DFT results

compound & space group & case & functional & remark & result \\
\hline
beta-Mo₂N & - & - & r2SCAN & has imaginary modes; without LO-TO splitting & top optical phonon 626 cm⁻¹ \\
BiSbTe & Pnma, no. 62 & - & HSE06+SOC & - & undoped Seebeck coefficient with scattering by density of states (300 K) 32 μV/K; undoped Seebeck coefficient with scattering by density of states (600 K) 6 μV/K; undoped Seebeck coefficient with scattering by density of states (900 K) -11 μV/K \\
Ag₂VO₂(AsO₄) & P1̄, no. 2 & n-type carriers & HSE06+SOC & - & highest power factor over relaxation time (300 K) 15 ×10¹⁰ W/(m K² s); highest power factor over relaxation time (600 K) 24 ×10¹⁰ W/(m K² s); highest power factor over relaxation time (900 K) 28 ×10¹⁰ W/(m K² s) \\
Sr₂(SeO₄)F₂ & C2/c, no. 15 & 600 K & r2SCAN & - & lattice thermal conductivity 1.2 W/(m K); isotopically pure lattice thermal conductivity 1.2 W/(m K); lattice thermal conductivity in 100 nm grains 1.2 W/(m K); lattice thermal diffusivity 0.46 mm²/s; isochoric heat capacity 2.66 MJ/(m³ K); heat capacity weighted anharmonic linewidth percent of frequency 6.6 \\
GeS₂ & I4̄2d, no. 122 & n-type carriers & PBEsol on HSE06 bands+SOC & - & highest phonon energy 52 meV \\
Ba₂Ca₂BiAsO & I4mm, no. 107 & - & r2SCAN+rVV10 & - & vibrational free energy (50 K) 26 meV/atom; vibrational free energy (100 K) 20 meV/atom; vibrational free energy (200 K) -4 meV/atom; vibrational free energy (298 K) -39 meV/atom; vibrational free energy (600 K) -189 meV/atom; vibrational free energy (1000 K) -448 meV/atom \\
MgB₂C₂ & Cmce, no. 64 & mobile holes (h⁺) & HSE06+SOC & - & Seebeck coefficient at 300 K (doping 1e+18 per cm³) 630 μV/K; Seebeck coefficient at 300 K (doping 1e+19 per cm³) 433 μV/K; Seebeck coefficient at 300 K (doping 1e+20 per cm³) 243 μV/K; Seebeck coefficient at 300 K (doping 1e+21 per cm³) 79 μV/K \\
Ba₂Cu₂ThS₅ & C2/m, no. 12 & - & r2SCAN & - & static permittivity 14 \\
Sr2CoSi2O7 & P-421m & at 300 K & r2SCAN+U & - & lattice thermal conductivity 2.1 W/(m K); isotopically pure lattice thermal conductivity 2.1 W/(m K); lattice thermal conductivity in 100 nm grains 1.6 W/(m K); lattice thermal diffusivity 1.0 mm²/s; isochoric heat capacity 2.13 MJ/(m³ K); heat capacity weighted anharmonic linewidth percent of frequency 3.7 \\
Ba₄RhSbO₈ & Cmmm, no. 65 & - & r2SCAN & - & mean on site force constant (Ba) 114 N/m; mean on site force constant (Rh) 374 N/m; mean on site force constant (Sb) 555 N/m; mean on site force constant (O) 150 N/m \\
CsEuAsS₃ & P2₁/c, no. 14 & - & r2SCAN+rVV10 & - & vibrational free energy (50 K) 27 meV/atom; vibrational free energy (100 K) 21 meV/atom; vibrational free energy (200 K) -4 meV/atom; vibrational free energy (298 K) -40 meV/atom; vibrational free energy (600 K) -193 meV/atom; vibrational free energy (1000 K) -456 meV/atom \\
Na₅P₃O₁₀ & C2/c, no. 15 & n-type carriers & r2SCAN+SOC & - & Seebeck coefficient at 300 K (doping 1e+18 per cm³) -408 μV/K; Seebeck coefficient at 300 K (doping 1e+19 per cm³) -217 μV/K; Seebeck coefficient at 300 K (doping 1e+20 per cm³) -71 μV/K \\
LaMg₃As₃ & R3̄, no. 148 & 600 K & r2SCAN+rVV10 & - & lattice thermal conductivity (a) 2.1 W/(m K); lattice thermal conductivity (b) 2.1 W/(m K); lattice thermal conductivity (c) 2.1 W/(m K) \\
YAlC & Cmcm & - & HSE06+SOC & - & undoped Seebeck coefficient (300 K) -9 μV/K; undoped Seebeck coefficient (600 K) -15 μV/K; undoped Seebeck coefficient (900 K) -17 μV/K \\
ordered Ba₀.₂₅Ca₀.₇₅Te & P6₃/mmc, no. 194 & 600 K & r2SCAN+rVV10 & - & lattice thermal conductivity 1.7 W/(m K); isotopically pure lattice thermal conductivity 1.7 W/(m K); lattice thermal conductivity in 100 nm grains 1.4 W/(m K); lattice thermal diffusivity 1.4 mm²/s; isochoric heat capacity 1.19 MJ/(m³ K); heat capacity weighted anharmonic linewidth percent of frequency 3.5 \\
CsCeCuS3 & Cmcm & at 300 K & r2SCAN+rVV10 & - & lattice thermal conductivity 2.3 W/(m K); isotopically pure lattice thermal conductivity 2.3 W/(m K); lattice thermal conductivity in 100 nm grains 1.8 W/(m K); lattice thermal diffusivity 1.6 mm²/s; isochoric heat capacity 1.47 MJ/(m³ K); heat capacity weighted anharmonic linewidth percent of frequency 2.4 \\